1. CoSi₂ (space group Fm3̄m, no. 225), free-standing (111) slab, 3.99 nm thick,, 39 atomic planes, both surfaces ending in Si 0.77 Å above the adjacent Co plane as cut: DFT (r2SCAN) optimized spacing between layers 1 and 2, counted from the top surface 0.650 angstrom, optimized spacing between layers 2 and 3, counted from the top surface 0.770 angstrom, optimized spacing between layers 3 and 4, counted from the top surface 1.517 angstrom
2. Ir (space group Fm3̄m, no. 225), free-standing (110) slab, 1.09 nm thick,, 8-atomic-layer slab, ordered O adsorption on the top side at a coverage of 9.5 × 10¹⁴ atoms/cm²: DFT (r2SCAN) optimized spacing between layers 1 and 2, counted from the top surface 1.356 angstrom, optimized spacing between layers 2 and 3, counted from the top surface 1.315 angstrom, optimized spacing between layers 3 and 4, counted from the top surface 1.427 angstrom
3. CuAl₂ (space group I4/mcm, no. 140), free-standing (100) slab, 1.1 nm thick,, 11 atomic planes, both surfaces truncated at the Al plane 1.09 Å above the next Al plane: DFT (r2SCAN) optimized spacing between layers 1 and 2, counted from the top surface 0.867 angstrom, optimized spacing between layers 2 and 3, counted from the top surface 1.211 angstrom, optimized spacing between layers 3 and 4, counted from the top surface 0.804 angstrom
4. Pd₂Si (space group P6̄2m, no. 189), free-standing (0001) slab, 0.9 nm thick,, 5 layers of atoms, each face ending in palladium and silicon, cut 1.75 Å above the Pd/Si layer beneath: DFT (r2SCAN) optimized spacing between layers 1 and 2, counted from the top surface 1.600 angstrom, optimized spacing between layers 2 and 3, counted from the top surface 1.769 angstrom, optimized spacing between layers 3 and 4, counted from the top surface 1.769 angstrom
5. Mo (space group Im-3m), free-standing 1.12 nm thick (110) film, 5 atomic layers: DFT (r2SCAN) optimized spacing between layers 1 and 2, counted from the top surface 2.120 angstrom, optimized spacing between layers 2 and 3, counted from the top surface 2.243 angstrom, optimized spacing between layers 3 and 4, counted from the top surface 2.243 angstrom
6. ZrN (space group Fm-3m), free-standing 0.69 nm thick (100) film, 3 atomic layers: DFT (r2SCAN) optimized spacing between layers 1 and 2, counted from the top surface 2.267 angstrom, optimized spacing between layers 2 and 3, counted from the top surface 2.267 angstrom
7. TiSi₂ (space group Fddd, no. 70), free-standing (010) slab, 0.62 nm thick,, shortest axis: a, longest axis: c, atomic layers: 9, termination: Si on both faces (cut 0.72 Å above the next Ti layer), top-face adsorbate: ordered Cl, coverage: 4.9 atoms/nm²: DFT (r2SCAN) optimized spacing between layers 1 and 2, counted from the top surface 0.597 angstrom, optimized spacing between layers 2 and 3, counted from the top surface 0.884 angstrom, optimized spacing between layers 3 and 4, counted from the top surface 0.450 angstrom
8. Al₃Sc (space group Pm3̄m, no. 221), free-standing (111) slab, 1.18 nm thick,, 5-atomic-layer slab, ordered N adsorption on the top side at a coverage of 3.5 × 10¹⁴ atoms/cm²: DFT (r2SCAN) optimized spacing between layers 1 and 2, counted from the top surface 2.525 angstrom, optimized spacing between layers 2 and 3, counted from the top surface 2.381 angstrom, optimized spacing between layers 3 and 4, counted from the top surface 2.391 angstrom
9. Rh (space group Fm3̄m, no. 225), free-standing (110) slab, 0.67 nm thick,, 5-atomic-layer slab, ordered Cl adsorption on the top side at a coverage of 9.8 × 10¹⁴ atoms/cm²: DFT (r2SCAN) (remark: magnetic here, unlike the bulk, perhaps spuriously) optimized spacing between layers 1 and 2, counted from the top surface 1.348 angstrom, optimized spacing between layers 2 and 3, counted from the top surface 1.312 angstrom, optimized spacing between layers 3 and 4, counted from the top surface 1.429 angstrom
10. Cu (space group Fm-3m), free-standing 1.07 nm thick (100) film, 6 atomic layers, with 7.8 O atoms/nm² adsorbed in an ordered layer on the top face: DFT (r2SCAN) optimized spacing between layers 1 and 2, counted from the top surface 1.897 angstrom, optimized spacing between layers 2 and 3, counted from the top surface 1.787 angstrom, optimized spacing between layers 3 and 4, counted from the top surface 1.804 angstrom
11. MoP (space group P6̄m2, no. 187), free-standing (0001) slab, 1.75 nm thick,, 11-layer slab, Mo-terminated on both sides: DFT (r2SCAN) optimized spacing between layers 1 and 2, counted from the top surface 1.392 angstrom, optimized spacing between layers 2 and 3, counted from the top surface 1.687 angstrom, optimized spacing between layers 3 and 4, counted from the top surface 1.574 angstrom
12. NiAl (space group Pm-3m), free-standing 0.74 nm thick (111) film, 9 atomic layers, both faces Al-terminated, with 7.1 N atoms/nm² adsorbed in an ordered layer on the top face: DFT (r2SCAN) optimized spacing between layers 1 and 2, counted from the top surface 1.057 angstrom, optimized spacing between layers 2 and 3, counted from the top surface 0.495 angstrom, optimized spacing between layers 3 and 4, counted from the top surface 0.963 angstrom
13. RuAl (space group Pm3̄m, no. 221), free-standing (100) slab, 0.75 nm thick,, 5 atomic planes, Al termination on each side, ordered O adsorption on the top surface at 5.6 atoms nm⁻²: DFT (r2SCAN) optimized spacing between layers 1 and 2, counted from the top surface 1.403 angstrom, optimized spacing between layers 2 and 3, counted from the top surface 1.488 angstrom, optimized spacing between layers 3 and 4, counted from the top surface 1.542 angstrom
14. NiSi (space group Pnma), free-standing 0.84 nm thick (001) film, 12 atomic layers, both faces Si-terminated and cut 0.59 Å above the next Ni layer, with 5.9 O atoms/nm² adsorbed in an ordered layer on the top face: DFT (r2SCAN) optimized spacing between layers 1 and 2, counted from the top surface 0.570 angstrom, optimized spacing between layers 2 and 3, counted from the top surface 0.602 angstrom, optimized spacing between layers 3 and 4, counted from the top surface 0.601 angstrom
15. MoSi₂ (space group I4/mmm, no. 139), free-standing (110) slab, 1.13 nm thick,, 5-layer slab: DFT (r2SCAN) optimized spacing between layers 1 and 2, counted from the top surface 2.221 angstrom, optimized spacing between layers 2 and 3, counted from the top surface 2.270 angstrom, optimized spacing between layers 3 and 4, counted from the top surface 2.270 angstrom
16. Co (space group P6₃/mmc, no. 194), free-standing (101̄0) slab, 0.43 nm thick,, 4 atomic layers thick, outermost Co layer on each side 0.71 Å from the subsurface layer before relaxation: DFT-PBEsol optimized spacing between layers 1 and 2, counted from the top surface 0.576 angstrom, optimized spacing between layers 2 and 3, counted from the top surface 1.463 angstrom, optimized spacing between layers 3 and 4, counted from the top surface 0.576 angstrom